DFT (PBE) predicts that ScIn2AlN4 (space group P4mm, no. 99) (uniaxial strain ε = +1.6% along [110]) has a reciprocal of the direction-averaged inverse hole effective mass of 0.697 m₀, a total energy per atom referenced to zero strain of 1.792 meV per atom and a σ (uniaxial, tension positive) of 3.107 GPa.
DFT (r2SCAN) gives InScAlN3 (space group P3m1, no. 156) (remark: doubtful) a reciprocal of the direction-averaged inverse hole effective mass of 0.695 m₀.